According to r2SCAN with spin–orbit coupling, the strontium iron tungsten oxide Sr₅Fe₄WO₁₅ in C2/m has an orbital moments (spins along [0.31 0 1], W) of -0.001 μB and an orbital moments (spins along [2 0 −3], W) of -0.003 μB.
At the r2SCAN with spin–orbit coupling level, the molybdenum cobalt phosphide MoCoP in P6̄2m shows an orbital moments (spins along a, Co) of 0.015 μB.
At the r2SCAN with spin–orbit coupling level, LaFeRu in Imma shows an orbital moments (spins along a, Ru) of 0.006 μB and an orbital moments (spins along [0 1 −0.56], Ru) of 0.022 μB.
According to r2SCAN with spin–orbit coupling, the thallium chromium titanium chloride TlCrTiCl₆ in C2/c has an orbital moments (spins along b, Cr) of -0.012 μB.
At the r2SCAN with spin–orbit coupling level, Mn₂Fe intermetallic in I4/mmm shows an orbital moments (spins along c, Mn) of 0.001 μB, an orbital moments (spins along c, Fe) of 0.043 μB, an orbital moments (spins along a, Mn) of 0.005 μB and an orbital moments (spins along a, Fe) of 0.046 μB.
According to r2SCAN with spin–orbit coupling, ThCr₄Al₈ intermetallic in I4/mmm has an orbital moments (spins along c, Cr) of -0.002 μB and an orbital moments (spins along a, Cr) of -0.014 μB.
According to r2SCAN with spin–orbit coupling, BaCuCrS3 in Cmcm has an orbital moments (spins along b, Cr) of -0.026 μB and an orbital moments (spins along a, Cr) of -0.024 μB.
At the r2SCAN with spin–orbit coupling level, VFeCoIr intermetallic in Pmmm shows an orbital moments (spins along b, V) of -0.022 μB, an orbital moments (spins along b, Fe) of 0.081 μB, an orbital moments (spins along b, Ir) of 0.044 μB, an orbital moments (spins along a, V) of -0.018 μB and an orbital moments (spins along a, Fe) of 0.064 μB.
According to r2SCAN with spin–orbit coupling, MnPd12Ag3 in P4/mmm has an orbital moments (spins along c, Mn) of 0.014 μB and an orbital moments (spins along a, Mn) of 0.015 μB.
According to r2SCAN with spin–orbit coupling, Au₂MnSn intermetallic in P4/mmm has an orbital moments (spins along c, Mn) of -0.001 μB, an orbital moments (spins along c, Sn) of -0.002 μB, an orbital moments (spins along a, Mn) of -0.007 μB and an orbital moments (spins along a, Sn) of -0.006 μB.
At the r2SCAN with spin–orbit coupling level, FrLiMnSe2 in I-4m2 shows an orbital moments (spins along c, Mn) of 0.019 μB and an orbital moments (spins along [1 −1 0], Mn) of 0.014 μB.
According to r2SCAN with spin–orbit coupling, CrFeB in P-62m has an orbital moments (spins along c, Cr) of -0.001 μB and an orbital moments (spins along [120], Fe) of 0.033 μB.
At the r2SCAN with spin–orbit coupling level, the manganese tin telluride MnSnTe₄ in P2/m shows an orbital moments (spins along [1 0 −0.01], Mn) of 0.053 μB.
At the r2SCAN with spin–orbit coupling level, Zr4FeRu3 in P4/mmm shows an orbital moments (spins along c, Fe) of 0.026 μB and an orbital moments (spins along a, Fe) of 0.023 μB.
At the r2SCAN with spin–orbit coupling level, the europium magnesium hydride EuMgH₄ in Cmc2₁ shows an orbital moments (spins along c, Eu) of -0.069 μB.
According to r2SCAN with spin–orbit coupling, CrBr2F2 in Cmmm has an orbital moments (spins along [0.01 1 0], Cr) of -0.030 μB and an orbital moments (spins along [0.01 1 0], Br) of 0.020 μB.